bare Mo(110), C atom (bonded to H and 2 C; one of 2 alike) of intact adsorbed MgCp2, coverage 0.89 per nm²
functional: PBEsol ΔSCF on r2SCAN+rVV10 geometries
remark: not checked against measurements; partly dissociated, with a bond stretched by over 18%
core-level C 1s binding-energy shift (relative to C bonded to H, 2 C and Mg in gaseous MgCp2, after adding the adsorbate-free surface's work function): -0.99 eV

H-transfer step from adsorbed CH3CH(CH3)CH(CH3)CH3 to the Ru(10-15) surface, CH3CH(CH3)CH(CH3)CH3* → CH3CH(CH3)C(CH3)CH3* + H*
functional: harmonic transition-state theory on RPBE//rev-vdW-DF2
remark: the reactant is unbound in this method, so this means little
200 °C forward rate constant, log10(k/s⁻¹): 5.3
300 °C forward rate constant, log10(k/s⁻¹): 6.5
400 °C forward rate constant, log10(k/s⁻¹): 7.4

slab model of the monoclinic Hf0.5Zr0.5O2 (-111) surface (P21/c, free-standing, 6 cation layers), Hf and Zr in alternate planes, bare, doped with 1 Sr for Hf and 1 O vacancy per 44 Å² cell, dopants in the middle layers
functional: r2SCAN on r2SCAN+rVV10 geometries
remark: not checked against measurements
energy of solution of rock-salt SrO with formation of monoclinic HfO2: 1.611 eV per Sr
absolute change in vacuum-level offset upon doping: 0.10 eV

otherwise H-saturated Si(110) surface, band of the Ge-Si stretch of SiH3 bonded to Ge (2 modes per cell) at the reacting site after the step Si2H6(g) → SiH3* + SiH3* (at two bonded surface atoms (bare Ge and bare Ge)), cell area 1.3 nm²
functional: r2SCAN+rVV10
remark: the product may have lower forms
harmonic vibrational frequency (intensity-weighted average): 337 cm-1
harmonic band position after H → D exchange: 325 cm-1

amorphous In-Ga-Zn-O (In:Ga:Zn = 1:2:1), Ga atom (neighbours O at 1.85, 1.86, 1.89 and 1.90 Å; nearest metal Zn at 2.79 Å; 2.99 Å from the defect) at interstitial H (charge 0; as H on metal; nearest metals Zn at 1.8 Å, Ga at 2.5 Å, Ga at 2.9 Å, Ga at 3.0 Å and Ga at 3.1 Å)
functional: r2SCAN
remark: a learned potential made the glass; this method's Ga and In couplings were 30 to 70% too small in two measured radicals; the isotropic part lacks core polarization; this form is never the stable one in HSE06
isotropic hyperfine coupling a_iso of gallium-69: -17.9 MHz
principal ⁶⁹Ga hyperfine coupling constant of smallest magnitude: -17.3 MHz
gallium-69 principal hyperfine parameter A of intermediate magnitude: -18.0 MHz
principal ⁶⁹Ga hyperfine coupling constant of largest magnitude: -18.3 MHz

*Si(CH3)2(OC(CH3)(CHC(CH3)(O))) → *acac + *Si(CH3)2 step on iridium (111), acac: acetylacetonate
functional: optB88-vdW//rev-vdW-DF2
remark: not checked against measurements
surface reaction energy ΔE, each adsorbate in its own cell: 0.34 eV

interstitial H in a-InGaZnO4 cooled at a rate of 3 K ps⁻¹, avg. over sites
functional: HISS
remark: a learned potential made the glass; not checked against measurements; in r2SCAN it would probably ionise first at some sites
lowest saddle-point energy relative to the initial site for one H hop between metals, q = -1: 0.73 eV

the gas-phase reaction InMe2(OiPr) → InHMe2 + Me2CO
functional: transition-state theory on CCSD(T)//PBE0-D3(BJ)
remark: not checked against measurements
log10[k∞(200 °C)/s⁻¹]: 1.0
log10[k∞(300 °C)/s⁻¹]: 3.2
log10[k∞(400 °C)/s⁻¹]: 4.7

fluorinated α-Al2O3(0001), with 15.3 F per nm², reaction Al(acac)* + F* + Sn(acac)2(g) → Al(acac)2* + SnF(acac)(g) at a top Al atom (originally bonded to 3 O and 3 F), 1.37 nm² cell
functional: HSE06-D3(BJ)//r2SCAN+rVV10
remark: not checked against measurements; a state may be metastable
energy of reaction for ligand uptake: -0.27 eV

the gas-phase dissociation WF5(OH)⁺ → WF4(OH)⁺ + F
functional: ωB97M-V//ωB97X-D3(BJ)
remark: not checked against measurements
dissociation energy (T = 0 K): 1.37 eV

amorphous oxide of In and Zn in the atomic ratio 2:1, Zn atom (bonded to 5 O; 3.93 Å from the defect) at interstitial H (charge -1; as H on metal; nearest metals In at 1.9 Å, In at 2.1 Å, In at 3.6 Å, In at 3.7 Å and In at 3.8 Å)
functional: r2SCAN
remark: not checked against measurements; a learned potential made the glass; usually not the lowest form at this charge; without the cell's charged background, about 0.2 eV higher per unit of positive charge; with the core hole its sign may differ
initial-state ΔBE(Zn 1s) vs. the Zn mean in the defect-free film: -0.38 eV
Zn 1s BE shift (initial state only, same atom, defective minus pristine): 0.12 eV

H-transfer step from adsorbed CH3CH(CH3)NCHCNC(CH2)CH2 to the Ni(111) surface, CH3CH(CH3)NCHCNC(CH2)CH2* → CH3CH(CH2)NCHCNC(CH2)CH2* + H*
functional: harmonic transition-state theory on optB88-vdW//rev-vdW-DF2
remark: the same calculation in rev-vdW-DF2 missed its lab check on barriers
200 °C forward rate constant, log10(k/s⁻¹): 4.7
300 °C forward rate constant, log10(k/s⁻¹): 6.1
400 °C forward rate constant, log10(k/s⁻¹): 7.1
log10 k_b (s⁻¹ per site, unit coverages) at 300 °C: 7.7